With PBEsol, at the ground state's structure, we obtain for Ca3Al2Hf2SiO12 (I41/acd) a predicted Ce³⁺ 5d level position below the host CBM of 0.78 eV.
With PBEsol, at the ground state's structure, we obtain for ScGdRb2O4 (P-31m) (site: Gd1) a predicted Ce³⁺ 5d level position below the host CBM of 0.43 eV.
With PBEsol, at the ground state's structure, we obtain for KBa2YC4N8 (P422) a predicted Ce³⁺ 5d level position below the host CBM of 0.25 eV.
Calculations on Na2Gd2HfSi3O12 (Ibca) (site: Gd1) with r2SCAN+U, at the ground state's structure yield a predicted Ce³⁺ 5d level position below the host CBM of 0.61 eV.
With PBEsol, at the ground state's structure, we obtain for CaSrSiO4 (Pnma) a predicted Ce³⁺ 5d level position below the host CBM of 1.09 eV.
With r2SCAN+U, at the ground state's structure, we obtain for YAlO3 (Pnma) a predicted Ce³⁺ 5d level position below the host CBM of 0.66 eV.
With PBEsol, at the ground state's structure, we obtain for LaLuO3 (R-3) (site: La1) a predicted Ce³⁺ 5d level position below the host CBM of 0.59 eV.
With PBEsol, at the ground state's structure, we obtain for Cs2LuYSi2S8 (C2) a predicted Ce³⁺ 5d level position below the host CBM of 0.62 eV.
Calculations on triclinic Gd2Si2O7 with r2SCAN+U, at the ground state's structure yield a predicted Ce³⁺ 5d level position below the host CBM of 0.49 eV.
Calculations on Sr2CaB2O6 (C2/m) with r2SCAN+U, at the ground state's structure yield a predicted Ce³⁺ 5d level position below the host CBM of 0.98 eV.
Calculations on LaOI (P4/nmm) with PBEsol, at the ground state's structure yield a predicted Ce³⁺ 5d level position below the host CBM of 0.61 eV.
With r2SCAN+U, at the ground state's structure, we obtain for BeLu2O4 (Pnma) a predicted Ce³⁺ 5d level position below the host CBM of 0.11 eV.